Computed values

| Formula | Symmetry | Case | experimental value | Theory | Work function Φ [eV] |
|---|---|---|---|---|---|
| Magnéli phase V5O9 | P-1 | (10-1) surface, ending in O over O, O, O, 2 V and O | - | r²SCAN | 5.6 |
| monoclinic Mo2S3 (molybdenum(III) sulfide) | P21/m | (20-1) slab, terminated by S over half a plane of S and Mo | - | r²SCAN | 4.8 |
| Ba7SrPd3 | Cm | (11-1) surface, ending in 2 Ba over Pd, 2 Ba and 2 Ba | - | r²SCAN+rVV10 | 2.4 |
| hexagonal La2CoSi3 | P6/mmm | (20-21) slab, terminated by CoSi3 over 4 La | - | r²SCAN | 3.4 |
| TbAg2In | Fm-3m | (111) surface, ending in half a plane of Ag over In | - | r²SCAN | 4.1 |
| monoclinic Ba8CuIn2 | C2/m | (010) slab, terminated by Ba8CuIn2 over Ba8CuIn2 | - | r²SCAN | 2.5 |
| cubic Ni3O4 | Fd-3m | (100) slab, terminated by Ni2O4 over Ni | - | r²SCAN | 5.9 |
| tetragonal U2SbN2 | I4/mmm | (001) slab, terminated by half a plane of Sb over U | - | r²SCAN | 5.1 |
| ZrNiGa2 | I4mm | (101) surface, ending in Ni over Ga | - | r²SCAN | 4.5 |
| triclinic Fe2Co13 | P-1 | (120) slab, terminated by Fe2Co13 over Fe2Co13 | - | r²SCAN | 5.1 |
| orthorhombic Ti3GaN | Cmcm | (010) slab, terminated by 2 Ga over 2 Ti | - | r²SCAN | 4.3 |
| B2 stannous telluride | - | (111) slab, terminated by half a plane of Te over Sn | SnTe (cubic, Fm-3m): work function 5.4 eV (298 K) | r²SCAN+rVV10 | 5.0 |
| rhombohedral Ni3Se2 | R32 | (11-20) surface, ending in half a plane of Ni over 2 Se | - | r²SCAN | 4.4 |
| Ti3ZnC | Pm-3m | (100) surface, ending in TiZn over Ti2C | - | r²SCAN | 3.2 |
| tetragonal Ba4LaO5 | I4 | (110) slab, terminated by Ba over O | - | r²SCAN | 2.5 |
| orthorhombic TbNiGa | Pnma | (101) slab, terminated by Tb over TbNi | - | r²SCAN | 3.0 |